Computed values

- AlN(0001) 2×2 (N adatoms, H-covered), reaction GeH4(g) + H* → GeH3* + H2(g) (exchange with a surface group; the molecule's H atom bonds to the surface group's H atom, and the rest of the molecule stays on the surface) at a surface N adatom, 1.00 nm² surface cell: r2SCAN+rVV10 H-H distance at the transition state (a bond that the reaction forms) 0.84 Å, Ge-H distance at the transition state (a bond that the reaction breaks) 2.24 Å, N-H distance at the transition state (a bond that the reaction breaks) 1.69 Å, lower bound on the transition state's imaginary frequency 523 cm-1